{"compound": "hexagonal lanthanum(III) oxide", "space_group": "P-3m1", "system": "Hf-for-La substitution neighboring a N-for-O substitution, charge 0, at a 4-fold site of O, C3v symmetry, local vibrational mode: the highest of 3, mainly a stretch of Hf-N", "method": "RPBE at r²SCAN's lattice", "remark": "its lab check passed, but had no case like this", "harmonic wavenumber [cm-1]": 731}
{"compound": "an O vacancy near the interface of HfSiO4 on Si(001)", "system": "0.8 Å into the amorphous HfSiO4 from interface 1, the upper (001) face of Si against HfSiO4, at a site bonded to 2 Si", "method": "r²SCAN", "remark": "one site in one model; one charge is only metastable; a nearby site is lower; a lower state of another sort isn't counted; the same calculation in HSE06 missed its lab check", "transition level above valence band of Si (+1/0) [eV]": -0.92}